First-principles data

We ran DFT-LDA on monoclinic BaSnP2O8 in #12 (+2.4% uniaxial strain along [001]) and found that its conduction-band effective mass is 0.63 m0.
When rhombohedral InBN2 in #160 is calculated with r2SCAN meta-GGA, the conduction-band effective mass is 0.19 m0.
When a sheet of SnPS3 is calculated with DFT (PBE), the conduction-band effective mass is 0.65 m0.
When trigonal lanthanum lutetium scandium oxide LaLu2ScO6 in #156 is calculated with LAK, the conduction-band effective mass is 1.35 m0.
We ran DFT (PBE) on trigonal magnesium zinc oxide MgZn2O3 in #156 (-4.5% biaxial strain in the (10-10) plane, other dimensions held) and found that its conduction-band effective mass is 0.25 m0.
When trigonal scandium aluminum oxide ScAl3O6 in #164 (at 8 GPa) is calculated with DFT (PBE), the conduction-band effective mass is 1.91 m0.
When orthorhombic tungsten molybdenum oxide WMoO6 in #31 (+2% biaxial strain in the (010) plane, other dimensions held) is calculated with r2SCAN+rVV10, the conduction-band effective mass is 1.06 m0.
We ran WC on 2H-SiC in P63mc (-0.75% uniaxial strain along [11-20]) and found that its conduction-band effective mass is 0.35 m0. In the lab, unstrained SiC (phase not stated) shows an electron mass of 0.6 m_e.
We ran GLLB-SC on monoclinic GaAlO3 and found that its conduction-band effective mass is 0.38 m0.
When trigonal Al2AsSb in #156 is calculated with r2SCAN+D3(BJ), the conduction-band effective mass is 0.14 m0.
When Mo4SeTe7 in Pm (+3% biaxial strain in the (001) plane) is calculated with DFT-LDA, the conduction-band effective mass is 0.76 m0.
When a free-standing 2D crystal of platinum palladium sulfide PtPdS4 is calculated with rev-vdW-DF2, the conduction-band effective mass is 0.43 m0.
When tetragonal cadmium zinc sulfide CdZnS2 in #115 (at 4.5 GPa) is calculated with PBE+D3, the conduction-band effective mass is 0.15 m0.
We ran vdW-DF-cx on HgTiO2Cl2 in Pmm2 and found that its conduction-band effective mass is 0.84 m0.
We ran mBJ on trigonal Mg2SSe in #156 (at 4 GPa) and found that its conduction-band effective mass is 0.32 m0.
When Mo4S3Se3Te2 in P3m1 is calculated with PBE+D3(BJ) (remark: doubtful: the gap is so narrow that the bands may be inverted), the conduction-band effective mass is 0.76 m0.
When tetragonal Ge2SiN4 in #122 (+1% biaxial strain in the (001) plane) is calculated with DFT (PBEsol), the conduction-band effective mass is 0.31 m0.
When cubic barium titanium lead oxide Ba2TiPbO6 in #225 is calculated with DFT (PBE), the conduction-band effective mass is 0.37 m0.
We ran r2SCAN+rVV10 on Sc2InGaO6 in R3 (+1% biaxial strain in the (0001) plane) and found that its conduction-band effective mass is 0.43 m0.
When La2YLuO6 in Pm (-1.5% uniaxial strain along [100]) is calculated with DFT (PBE), the conduction-band effective mass is 1.38 m0.
When trigonal hafnium zirconium tin sulfide HfZrSn2S8 in #156 is calculated with PBE+D3(BJ), the conduction-band effective mass is 0.63 m0.
We ran DFT (PBE) on Pb2ZrHfO6 in Amm2 and found that its conduction-band effective mass is 0.35 m0.
When half-Heusler ZrCoBi (+1.5% biaxial strain in the (110) plane) is calculated with r2SCAN meta-GGA (remark: doubtful), the conduction-band effective mass is 1.59 m0.
When Pb2HfTiO6 in P4/mmm is calculated with DFT (PBE) (remark: doubtful), the conduction-band effective mass is 0.28 m0.
We ran r2SCAN meta-GGA on tetragonal cuprous tetrachloroaluminate in #112 (+4.5% shear strain between [001] and [110]) and found that its conduction-band effective mass is 0.41 m0.
We ran DFT-LDA on orthorhombic cadmium zinc tin oxide CdZnSn4O10 in #38 and found that its conduction-band effective mass is 0.20 m0.
We ran DFT (PBEsol) on Na3Li2F5 in R-3m (+1.5% uniaxial strain along [0001]) and found that its conduction-band effective mass is 0.67 m0.
When trigonal KAlGeO4 in #159 is calculated with rSCAN, the conduction-band effective mass is 0.47 m0.
When hexagonal zinc telluride in #186 is calculated with DFT (PBE), the conduction-band effective mass is 0.08 m0. Experimentally, ZnTe (cubic (Td), F-43m) has an electron mass of 0.12 m_e (single crystal).
We ran DFT (PBE) on TeSnO4 in Cmmm and found that its conduction-band effective mass is 0.44 m0.
We ran r2SCAN+D4 on monoclinic magnesium cadmium zinc sulfide MgCd2ZnS4 in #6 (+2.4% biaxial strain in the (001) plane) and found that its conduction-band effective mass is 0.20 m0.
When trigonal Ga3Sc2AlPN5 in #143 (+1.5% biaxial strain in the (11-20) plane) is calculated with DFT-LDA, the conduction-band effective mass is 0.87 m0.